DFT results

compound	space group	case	theory	work function Φ [eV]
Sr2PdCuAs4 (strontium palladium copper arsenide)	Amm2	(110) surface plane, slab thickness = 7.9 Å	DFT-PBEsol	3.78
Hf2Ni4ZnAl intermetallic	P-3m1	(10-10) surface plane, slab thickness = 10.5 Å	SG4	3.77